{"formula": "Ho3Al2", "sg": "P4_2/mnm", "case": "(100)-oriented surface, outermost layer 2 Al, subsurface Ho and, on the other side, outermost layer 2 Ho, subsurface 2 Al", "xc": "r2SCAN", "average surface formation energy [J/m²]": 1.23, "mean surface stress (fxx + fyy)/2 (tension positive) [N/m]": 0.7}
{"formula": "CuPt-ordered GaAlAs2", "sg": "R3m", "case": "As vacancy, site 3a at 0 0 0.62", "xc": "r2SCAN with HSE06 band edges", "remark": "further charges may be stable", "trap level Et − Ev (3+/+) [eV]": 0.17, "trap depth Ec − Et (3+/+) [eV]": 1.55, "trap level Et − Ev (+/−) [eV]": 0.78, "trap depth Ec − Et (+/−) [eV]": 0.94, "trap level Et − Ev (−/2−) [eV]": 1.50, "trap depth Ec − Et (−/2−) [eV]": 0.21}
{"formula": "MgZnO2", "sg": "P3m1", "case": "self-trapped electron polaron", "xc": "r2SCAN", "remark": "no self-trapped carrier was found", "self-trapping energy [eV]": 0.00}
{"formula": "Sn(SCN)F", "sg": "Pnma", "case": "(010) surface, ending in Sn(SCN)F over Sn(SCN)F", "xc": "r2SCAN+rVV10", "outward displacement of the outermost Sn atoms relative to the slab centre [Å]": -0.16, "outward displacement of the outermost C atoms relative to the slab centre [Å]": -0.15, "outward displacement of the outermost N atoms relative to the slab centre [Å]": -0.29, "outward displacement of the outermost S atoms relative to the slab centre [Å]": 0.03, "outward displacement of the outermost F atoms relative to the slab centre [Å]": -0.01}
{"formula": "Lu2Si2O7", "sg": "P2_1/c", "case": "(001)-oriented surface, outermost layer half a plane of O, subsurface Si, O, Lu, O, O, O, Lu, O, Si and 2 O", "xc": "r2SCAN", "filled surface-state position with respect to the VB maximum [eV]": 0.92, "onset of empty surface states below the bulk CB edge [eV]": 0.28, "direction-averaged surface stress (tensile positive) [N/m]": 0.3}
{"formula": "CaV4O10", "sg": "Pmm2", "case": "point defect Va_O^×, Wyckoff position 2g (0, 0.35, 0.89), O-rich limit", "xc": "r2SCAN+U", "change in total magnetic moment [μB]": 2}
{"formula": "Mg4ZnSe5", "sg": "R3m", "case": "Se on Zn's site, in the growth that favours it most", "xc": "r2SCAN+rVV10 with HSE06 band edges", "defect formation energy ΔHD,q (q = +2, EF = EV) [eV]": 0.31, "defect formation energy ΔHD,q (q = +1, EF = EV) [eV]": 0.62, "defect formation energy ΔHD,q (q = 0, EF = EV) [eV]": 1.46, "defect formation energy ΔHD,q (q = -1, EF = EV) [eV]": 3.58, "defect formation energy ΔHD,q (q = -2, EF = EV) [eV]": 6.03}
{"formula": "hexagonal La2O3", "case": "point defect O_i", "xc": "r2SCAN with HSE06 band edges", "trap level Et − Ev (0/2−) [eV]": 2.10, "trap depth Ec − Et (0/2−) [eV]": 3.19}